Simulation summary

crystal  symmetry  functional  result
BYF  C2/m  r²SCAN  elastic constant (C44) 29.5 GPa; elastic constant (C55) 41.8 GPa; elastic constant (C66) 19.0 GPa; elastic constant (C15) -0.9 GPa; elastic constant (C25) -11.5 GPa; elastic constant (C35) -16.1 GPa
gadolinium tantalate  P2/c  r²SCAN  elastic constant (C46) -7.3 GPa
SrNi2Sn2O7  I4/mmm  r²SCAN+U  elastic constant (C11) 329 GPa; elastic constant (C12) 105 GPa; elastic constant (C13) 95.1 GPa; elastic constant (C33) 270 GPa; elastic constant (C44) 74.6 GPa; elastic constant (C66) 82.8 GPa
NiRhIr  Imm2  r²SCAN  elastic constant (C11) 507 GPa; elastic constant (C12) 224 GPa; elastic constant (C13) 161 GPa; elastic constant (C22) 420 GPa; elastic constant (C23) 226 GPa; elastic constant (C33) 523 GPa
neodymium oxyfluoride  Pnma  r²SCAN  elastic constant (C11) 163 GPa; elastic constant (C12) 78.9 GPa; elastic constant (C13) 106 GPa; elastic constant (C22) 201 GPa; elastic constant (C23) 116 GPa; elastic constant (C33) 236 GPa
NiAu2GaO4  P-3m1  r²SCAN+U  elastic constant (C11) 232 GPa; elastic constant (C12) 118 GPa; elastic constant (C13) 114 GPa; elastic constant (C33) 503 GPa; elastic constant (C44) 33.7 GPa; elastic constant (C14) -1.5 GPa
CaAg₂CuF₆  P2₁/c  r²SCAN  elastic constant (C46) 2.8 GPa
Ca₂Ir₃Sn  R-3m  r²SCAN  elastic constant (C11) 224 GPa; elastic constant (C12) 107 GPa; elastic constant (C13) 97.5 GPa; elastic constant (C33) 245 GPa; elastic constant (C44) 49.0 GPa; elastic constant (C14) 14.0 GPa